First-principles data

| formula | symmetry | system | theory | remark | result |
|---|---|---|---|---|---|
| NbSn₂ | Fddd, orthorhombic | temperature: 300 K | DFT (r2SCAN) | metallic, and in good metals electrons carry most of the heat; the lattice part leaves out scattering by electrons, so may be too high | electronic contribution to the thermal conductivity at 300 K (Wiedemann–Franz law) 5.6 W/m-K; lattice thermal conductivity κL 2.2 W/m-K; isotopically pure lattice thermal conductivity 2.2 W/m-K; lattice thermal conductivity κL for 100 nm grains 1.5 W/m-K; thermal diffusivity due to phonons 1.3 mm²/s; volumetric heat capacity at constant volume 1.77 MJ/(m³ K); heat-capacity-weighted anharmonic linewidth (% of frequency) 6.8 |
| BaGe2As2 | P42mc | electrons | HSE06 + spin-orbit coupling | - | Seebeck coefficient S at T = 600 K and doping concentration 1e+18 cm⁻³ -568 μV/K; Seebeck coefficient S at T = 600 K and doping concentration 1e+19 cm⁻³ -373 μV/K; Seebeck coefficient S at T = 600 K and doping concentration 1e+20 cm⁻³ -191 μV/K; Seebeck coefficient S at T = 600 K and doping concentration 1e+21 cm⁻³ -57 μV/K |